DFT results

Calculations on an O atom (bonded to 1 In, 1 Ga and 2 Zn; 2.51 Å from the defect) at an O vacancy holding one H (charge -1; as H on metal; the missing O was bonded to 1 In, 1 Ga and 1 Zn; nearest metals Zn at 1.5 Å, In at 2.1 Å, Ga at 2.5 Å, Zn at 3.3 Å and Zn at 3.4 Å) in amorphous In-Ga-Zn oxide (In:Ga:Zn = 5:1:3) with LAK on r2SCAN geometries (remark: such values missed their lab check; a learned potential made the glass; it may ionize in a larger cell; metals trap two of the electrons, and in HSE06 such forms are almost never as stable as charge +1; the sign means little, as η is near 1) yield a ¹⁷O quadrupole coupling C_Q (eQV_zz/h) of 1.52 MHz.